First-principles data

DFT (r2SCAN) gives La2MgPt3Al4 (P-4m2) a reflectance (450 nm) of 50 %, a reflectance (550 nm) of 52 %, a reflectance (633 nm) of 56 % and a reflectance (650 nm) of 57 %. DFT (r2SCAN) predicts that Ga8Al3 (C2/m) has a reflectance (450 nm) of 95 %, a reflectance (550 nm) of 94 %, a reflectance (633 nm) of 94 % and a reflectance (650 nm) of 94 %. DFT (r2SCAN) predicts that YPd2Zn3 (P6/mmm) has a reflectance (450 nm) of 38 %, a reflectance (550 nm) of 64 %, a reflectance (633 nm) of 71 % and a reflectance (650 nm) of 72 %. r2SCAN+U predicts that Ruddlesden-Popper Sr4Fe3O10 has a reflectance (450 nm) of 28 %, a reflectance (550 nm) of 20 %, a reflectance (633 nm) of 18 % and a reflectance (650 nm) of 18 %. DFT (r2SCAN) predicts that Ca5Au2Ga (I4/mcm) has a reflectance (450 nm) of 66 %, a reflectance (550 nm) of 63 %, a reflectance (633 nm) of 65 % and a reflectance (650 nm) of 65 %. DFT (r2SCAN) gives SrMgCuSn2 (I-4m2) a reflectance (450 nm) of 47 %, a reflectance (550 nm) of 50 %, a reflectance (633 nm) of 45 % and a reflectance (650 nm) of 44 %. DFT (r2SCAN) gives Hf2CuAs (P21/m) a reflectance (450 nm) of 42 %, a reflectance (550 nm) of 40 %, a reflectance (633 nm) of 43 % and a reflectance (650 nm) of 43 %. r2SCAN+rVV10 predicts that Sn6SbSe3S2 (C2/m) has a reflectance (450 nm) of 64 %, a reflectance (550 nm) of 63 %, a reflectance (633 nm) of 59 % and a reflectance (650 nm) of 58 %. DFT (r2SCAN) gives LaPdAuGa2 (P4/nmm) a reflectance (450 nm) of 45 %, a reflectance (550 nm) of 59 %, a reflectance (633 nm) of 62 % and a reflectance (650 nm) of 62 %. DFT (r2SCAN) gives HfTiCu3 (P4/nmm) a reflectance (450 nm) of 49 %, a reflectance (550 nm) of 53 %, a reflectance (633 nm) of 57 % and a reflectance (650 nm) of 57 %. DFT (r2SCAN) gives LaIr3P (I4mm) a reflectance (450 nm) of 49 %, a reflectance (550 nm) of 53 %, a reflectance (633 nm) of 59 % and a reflectance (650 nm) of 60 %. DFT (r2SCAN) gives La2CoAuC (P4/mmm) a reflectance (450 nm) of 46 %, a reflectance (550 nm) of 54 %, a reflectance (633 nm) of 53 % and a reflectance (650 nm) of 53 %. DFT (r2SCAN) gives AgPdSe2 (R3m) a reflectance (450 nm) of 51 %, a reflectance (550 nm) of 48 %, a reflectance (633 nm) of 47 % and a reflectance (650 nm) of 48 %. DFT (r2SCAN) gives Ca2ScAu2 (P4/mbm) a reflectance (450 nm) of 66 %, a reflectance (550 nm) of 62 %, a reflectance (633 nm) of 63 % and a reflectance (650 nm) of 64 %. DFT (r2SCAN) predicts that Hf2Zn2In (P4/mbm) has a reflectance (450 nm) of 53 %, a reflectance (550 nm) of 52 %, a reflectance (633 nm) of 52 % and a reflectance (650 nm) of 52 %. DFT (r2SCAN) predicts that HfTa3Ga2 (Fmm2) has a reflectance (450 nm) of 51 %, a reflectance (550 nm) of 50 %, a reflectance (633 nm) of 52 % and a reflectance (650 nm) of 52 %.